Simulation summary

GaN(10-10) with one F atop each top-layer Ga and one H atop each top-layer N, after 8.1 HF/nm² uptake, 0.99 nm^2 surface supercell; r2SCAN+rVV10 (remark: a rebuilt layer, which a real surface needn't reach); shift of the vacuum level from the unmodified surface (against the potential deep in the slab): 0.48 eV
beta-Si3N4 [P63/m], C on the Si site paired with Hf on the Si site, total magnetic moment 1 μB for q = -1 and 0 μB for q = -2; HISS + one-dimensional multiphonon theory with HSE06 coupling (remark: it has rearranged away from the named sites; the carrier changes its orbital on the way; one vibration describes it poorly; such values missed their lab check badly, and real capture can be far faster); direct multiphonon capture cross-section at 300 K (electron capture at charge -1): 1.1e-16 cm²
regular Si–Si bond with 2 extra H near the interface of SiO2 on Si0.5Ge0.5(001) strained to the silicon lattice, located in Si0.5Ge0.5, interface 1 at a distance of 1.6 Å; HISS (remark: one site in one model; one charge is only metastable; the passivant doesn't stay bonded at the defect; the defect moves or rebonds away from this site; includes a wider rearrangement of the stack; its rebonding leaves an atom further out short of a bond; its depth differs with its charge; the same calculation in HSE06 missed its lab check); transition level above valence band of Si0.5Ge0.5 (+1/0): -1.88 eV
α-cristobalite SiO2(101) with 4.9 single silanols per nm², reaction O-Zr(NEtMe)3* + NH2 → O-Zr(NEtMe)2(NMeCHMe)* + NH3 (hydrogen abstraction by a radical; following O-H* + Zr(NEtMe)4 → O-Zr(NEtMe)3* + HNEtMe; the grafted Zr is bonded to one O and one OH of the surface), 1.63 nm² cell; r2SCAN+rVV10; zero-point correction to the reaction energy (from the separated reactants to the separated products): 0.04 eV